{"formula": "pristine ruthenium (0001) substrate", "case": "surface Ru atom (bonded to 9 Ru, and to 2 C of the adsorbate; 0.1 Å above the adsorbate-free surface's top heavy atom; one of 2 alike) beside intact adsorbed ZrCp(NMe2)3, coverage 0.99 per nm²", "xc": "r²SCAN on r²SCAN+rVV10 geometries", "remark": "partly dissociated, with a bond stretched by over 18%", "ground-state Bader charge of Ru [e]": 0.09, "Bader charge on core-ionised Ru, counting the hole's positive charge [e]": -0.22}